{"formula": "Ga-Zn-O in the amorphous phase (Ga:Zn at. ratio 1:1)", "case": "O atom (bonded to 1 Ga and 2 Zn; to 1 Ga and 3 Zn without the defect; 1.78 Å from the defect) at interstitial H (charge -1; as a hydroxyl; nearest metals Zn at 2.4 Å, Ga at 2.5 Å, Ga at 2.6 Å, Zn at 2.6 Å and Ga at 2.9 Å)", "xc": "LAK on r²SCAN geometries", "remark": "such values missed their lab check; a learned potential made the glass; metals trap two of the electrons", "quadrupole coupling C_Q of ¹⁷O [MHz]": -2.58}